Simulation summary

Crystal & Symmetry & System & Functional & Remark & Result & measured \\
\hline
PtSiS$_3$ & C2/m & - & HSE06 & - & CBM effective mass 0.54 m₀ & - \\
Sr$_4$SnPbO$_8$ & C2/m & - & SevenNet-0 (machine-learned potential) & without LO-TO splitting & top zone-centre optical mode 650 1/cm & - \\
LaHfN$_2$ & R$\bar{3}$m & - & LDA & - & V/N 13.7 Å^3/atom & - \\
Nb$_2$Si & P$\bar{6}$2m & - & AM05 & - & density of states within about 0.2 eV of the Fermi energy 0.935 states/eV per atom & - \\
ZrInSeS & R3m & - & optB88-vdW & doubtful: it includes the strain energy of another functional's geometry & ΔE$_f$ -1.18 eV atom⁻¹ & - \\
Mg$_2$In & I4/mmm & - & r²SCAN & - & a-axis length 3.198 Å; cell length c 13.37 Å; density 3.970 g/cm3; mean nearest-neighbor separation 3.162 Å & - \\
In$_5$GaAsPSb$_4$ & Cm & - & LDA & - & V/N 30.1 Å^3/atom & - \\
MgZnO$_2$ & C2/c & - & SevenNet-l3i5 (machine-learned potential) & - & V/N 11.1 Å^3/atom & - \\
half-Heusler NbIrSn & - & +0.8% biaxial strain in the (001) plane & WC & - & theoretical direct gap E$_g$,dir 0.981 eV & - \\
Hg$_4$CdSe$_2$Te$_3$ & Imm2 & +1% biaxial strain in the (010) plane, other dimensions held & PBEsol & - & lowest ω$_{opt}$(Γ) (< 0 if imaginary) 18.70 1/cm & - \\
K$_2$NbSbO$_6$ & Fm$\bar{3}$m & - & PBEsol & - & lowest ω$_{opt}$(Γ) (< 0 if imaginary) 142.0 1/cm; mean electronic dielectric constant ε$_∞$ 4.850; direction-averaged lattice contribution to the thermal conductivity at 300 K 18.16 W/(m·K); lattice thermal conductivity (κ$_{xx}$ + κ$_{yy}$ + κ$_{zz}$)/3 at 300 K with one isotope per element 18.34 W/(m·K); mean long-wavelength refractive index 2.202; linear birefringence (e-ray index minus o-ray index) 0.000 & - \\
BeCu2BrCl3 & Cm & - & r²SCAN & - & ΔE$_f$ -0.97 eV atom⁻¹ & - \\
BeTe & P42/mnm & - & vdW-DF2 & - & theoretical direct gap E$_g$,dir 2.426 eV & BeTe (zinc blende, F-43m): smallest direct gap = 4.1 eV (300 K, optical reflection) \\
Ti$_2$PdCu & P4/mmm & - & r²SCAN & without LO-TO splitting & top zone-centre optical mode 280 1/cm & - \\
Zr$_2$SnPtSe$_8$ & P3m1 & - & rVV10 & - & V/N 25.2 Å^3/atom & - \\
SnGe$_4$ & Imma & - & PET-OMat-S (machine-learned potential) & - & lowest ω$_{opt}$(Γ) (< 0 if imaginary) 46.08 1/cm & - \\